First-principles data

Sb2SeTe2 (space group Pm), sheet, 1 layer by HSE06@PBE (remark: doubtful) -> ionization potential 5.3 eV
Ti5Te4(001) surface (space group No. 87), 5.6 Å film by optB88-vdW -> density of electronic states g(E) within roughly 0.2 eV on either side of the Fermi level 1.005 states/eV per atom
Hf3ZrN4(100) surface (space group No. 44), 4.7 Å film by DFT-PBE -> E_vac − E_F 3.8 eV
HfSSe (space group No. 156), sheet, 2 layers by MS2 (remark: doubtful) -> ionization potential 5.9 eV
B2 ruthenium monosilicide(110) surface, 10.2 Å film by DFT (LDA) -> density of electronic states g(E) within roughly 0.2 eV on either side of the Fermi level 0.385 states/eV per atom
GaAl2PAs2 (space group No. 156), As_Ga^{0} defect, 24-atom cell, from the pure elements by DFT-PBE -> formation enthalpy 1.9 eV
IrPt (space group No. 123) by DFT-PBE -> V/N 15 A^3/atom
MgZnO2 (space group P-4m2) by DFT-PBEsol -> unit-cell edge length a 3.248 Å, c 4.482 Å, density 4.274 g/cc, mean nearest-neighbor separation 1.971 Å, average bond length from Zn to its 4 closest atoms 1.978 Å
Zn5S4Te(100) surface (space group No. 119), 5.9 Å film by DFT-PBEsol -> ionization potential 5.0 eV
SnSi3Ge4 (space group No. 160), V_Ge^{0} defect (site 4 of 4), 32-atom cell by DFT (LDA) -> density of electronic states g(E) within roughly 0.4 eV on either side of the Fermi level 0.186 states/eV per atom
Ga3AlN3As (space group No. 156) by WC -> density of electronic states g(E) within roughly 0.4 eV on either side of the Fermi level 0.142 states/eV per atom
δ′-niobium nitride(10-10) surface, 7.6 Å film by DFT-PBE (remark: doubtful: it includes the strain energy of another functional's geometry) -> E_surf 2.2 J/m^2
ScCdInC2 (space group P-4m2) by DFT-PBE -> unit-cell edge length a 3.922 Å, c 5.638 Å, density 5.671 g/cc, mean nearest-neighbor separation 2.407 Å, average bond length from In to its 8 closest atoms 2.617 Å
K3Au3Sb2 (space group No. 166) by PET-MAD-S 1.6 (machine-learned potential) -> formation energy -0.5 eV per atom
layered perovskite KLaTiO4(100) surface, 9.5 Å film by DFT-PBEsol -> ionization potential 4.5 eV
Na2MnCl4 (space group No. 55), Cu_i^{0} defect, 28-atom cell by DFT-PBE -> total spin moment per cell 19 Bohr magnetons, highest spin magnetic moment among all atomic sites 4.501 Bohr magnetons
SbSeI (antimony selenoiodide) (space group No. 62), S_I defect, 1 in 8 by DFT (LDA) -> theoretical max. energy gap near E_F 1.106 eV, theoretical E_gap (HOMO-LUMO) 0.000 eV; vs measured: undoped SbSeI (Pnma): band gap = 1.7 eV
Sc2TaNbO8 (space group Immm) by DFT-PBE -> theoretical smallest direct gap 2.284 eV
Pb2SSe (space group R-3m), (11-20) surface, 4.3 Å film by PET-OMAD-S (machine-learned potential) -> E_surf 0.3 J/m^2
Hf2SnS6, sheet by DFT-PBEsol -> electron effective mass 0.46 m_e
ZrNbC2 (space group No. 166), Mn_Nb defect, 1 in 7 by DFT-PBE -> density of electronic states g(E) within roughly 0.4 eV on either side of the Fermi level 0.312 states/eV per atom, spin polarisation in the vicinity of the Fermi level -2.64 %, total spin moment per cell 2.24 Bohr magnetons, highest spin magnetic moment among all atomic sites 2.360 Bohr magnetons
YAuGe (space group No. 36) by DFT-r2SCAN (remark: doubtful) -> density of electronic states g(E) within roughly 0.4 eV on either side of the Fermi level 0.158 states/eV per atom
Zn2SSe (space group No. 115), V_Se^{0} defect, 32-atom cell by DFT (LDA) -> theoretical max. energy gap near E_F 1.807 eV, theoretical E_gap (HOMO-LUMO) 1.807 eV
Si3C2Ge(110) surface (space group No. 20), 4.5 Å film by DFT-PBE -> E_vac − E_CBM 4.0 eV